[HSE06] ZrAuCu4 [F-43m, No. 216]: lowest zone-center optical phonon frequency (negative if imaginary) = 103.4 cm⁻¹
[r²SCAN] CdZn2STe2 [C222]: lowest zone-center optical phonon frequency (negative if imaginary) = 24.16 cm⁻¹
[PET-OMat-S (machine-learned potential)] HgPb2ZnTe4 [C2/m, No. 12], at the lattice parameters of HgSn2ZnTe4: lowest zone-center optical phonon frequency (negative if imaginary) = 32.86 cm⁻¹
[PBEsol] zinc telluride [F-43m, No. 216], +1% uniaxial deformation along [111]: lowest zone-center optical phonon frequency (negative if imaginary) = 178.1 cm⁻¹, direction-averaged lattice contribution to the thermal conductivity at 300 K = 21.48 W/m-K, phonon thermal conductivity κph in the plane normal to c at 300 K = 21.41 W/m-K, c-axis phonon thermal conductivity κph at T = 300 K = 21.62 W/m-K, κl,avg (300 K, no isotope scattering) = 22.61 W/m-K; vs experiment: unstrained ZnTe (F-43m): thermal conductivity 0.18 W/(cm K), or 18 W/(m K) (300 K, lattice part); unstrained ZnTe (cubic, F-43m): thermal conductivity 0.18 W/(cm K) (300 K)
[HSE06] CaRhNiSi2 [I-4m2]: lowest zone-center optical phonon frequency (negative if imaginary) = 173.2 cm⁻¹
[MACE-MPA-0 (machine-learned potential)] Si6GeC5 [P31m, No. 157], shear strain of +4.5% between the [1-100] and [0001] directions: lowest zone-center optical phonon frequency (negative if imaginary) = 163.3 cm⁻¹
[PBEsol] SnGe4S2Te3 [Cm, No. 8]: lowest zone-center optical phonon frequency (negative if imaginary) = 16.37 cm⁻¹
[PBEsol] GaAl2BSb4 [R3m, No. 160]: lowest zone-center optical phonon frequency (negative if imaginary) = 39.67 cm⁻¹
[WC] β-mercury sulfide, +3% biaxial (001) strain at constant perpendicular cell length (remark: doubtful: the pseudopotential, basis or grid may have caused an error): lowest zone-center optical phonon frequency (negative if imaginary) = 179.4 cm⁻¹
[GAM] TiCuAl2 [Imm2, No. 44], at the lattice parameters of CoCuAl2 (remark: doubtful: it relaxed to a cell whose proportions differ from the given one's by over 8%): lowest zone-center optical phonon frequency (negative if imaginary) = 193.0 cm⁻¹
[HSE06] Zr2Hf3Ir [R-3m, No. 166]: lowest zone-center optical phonon frequency (negative if imaginary) = 52.08 cm⁻¹
[HSE06] Mg3BeTe4 [P-43m, No. 215]: lowest zone-center optical phonon frequency (negative if imaginary) = 60.18 cm⁻¹
[rVV10] Pb2BiNbO6 [R3, No. 146]: lowest zone-center optical phonon frequency (negative if imaginary) = 71.04 cm⁻¹
[SevenNet-0+D3(BJ) (machine-learned potential)] IrSnTe [P21/c, No. 14]: lowest zone-center optical phonon frequency (negative if imaginary) = 44.09 cm⁻¹
[rVV10] ZrMoSe3Te [P3m1], at 1 GPa: lowest zone-center optical phonon frequency (negative if imaginary) = 20.76 cm⁻¹
[PBEsol] MgCd2Zn2Te5 [R3m, No. 160]: lowest zone-center optical phonon frequency (negative if imaginary) = 21.81 cm⁻¹
[PBE0] Ba2CrSbO6 [Fm-3m, No. 225], (111)-plane biaxial strain: +1.5%: lowest zone-center optical phonon frequency (negative if imaginary) = 122.7 cm⁻¹
[PET-OMat-S (machine-learned potential)] VNb2 [I4/mmm, No. 139], at the lattice parameters of VMo2: lowest zone-center optical phonon frequency (negative if imaginary) = 189.8 cm⁻¹
[PBEsol] ZrW2MoSi8 [Pmmm, No. 47]: lowest zone-center optical phonon frequency (negative if imaginary) = 143.0 cm⁻¹, electron-phonon coupling parameter = 0.199, electron MFP at 300 K = 14.38 nm
[MACE-MPA-0 (machine-learned potential)] CaYSn2 [P4/mmm]: lowest zone-center optical phonon frequency (negative if imaginary) = 53.16 cm⁻¹
[r²SCAN] Al2In2N2PAs [Pmm2, No. 25], (100)-plane biaxial strain: +1%: lowest zone-center optical phonon frequency (negative if imaginary) = 86.10 cm⁻¹
[r²SCAN] B2 MnPd [Pm-3m, No. 221], shear strain of +1.8% between the [110] and [001] directions (remark: not the ground state): lowest zone-center optical phonon frequency (negative if imaginary) = 196.8 cm⁻¹
[r²SCAN] SrSnTe2 [R-3m, No. 166]: lowest zone-center optical phonon frequency (negative if imaginary) = 46.98 cm⁻¹
[PBEsol] Fr2MoOBr5 [I4mm], on the lattice of Fr2MoOCl5: lowest zone-center optical phonon frequency (negative if imaginary) = 13.69 cm⁻¹